Formula; Symmetry; Case; Functional; Remark; Result
Bi2PoSe2; R3m; sheet, 2 layers; r²SCAN+D3(BJ); doubtful; electron affinity 5.8 eV
Cd7MgSe6Te2; C2; neutral antisite Cd on the Te sublattice, 32-atom host supercell; GW (G0W0 from r²SCAN); -; "calculated largest gap near E_F 1.376 eV; calculated gap between the highest occupied and lowest unoccupied levels 1.376 eV"
NiRb2Br5; I4mm; -; r²SCAN+rVV10; -; CBM effective mass 2.19 m_0
Bi4Y5Se; I4/m; (1 1 0) face, film thickness 13.7 Å; r2SCAN; -; work function φ 3.7 eV
V2HfBaO8; P-3m1; N on the O site (3-fold site), N doping level: 4.17%; PBE0; doubtful; calculated largest gap near E_F 3.022 eV
Fe2Al3Si; Fd-3m; -; SCAN; doubtful: it includes the strain energy of another functional's geometry; ΔH_f -0.3 eV/atom
Al5Pd2Zr; I4/mmm; -; r2SCAN; -; "unit-cell parameter a 4.098 Å; c 15.03 Å; D_calc 5.777 g/cc; mean nearest-neighbour distance 2.615 Å; min. internuclear distance 2.521 Å"
Fe10Si; C2/m; (100) surface, 14.9 Å film; r2SCAN; -; "mean nearest-neighbour distance 2.428 Å; geometric slab thickness excluding atomic radii 14.74 Å; min. internuclear distance 2.350 Å"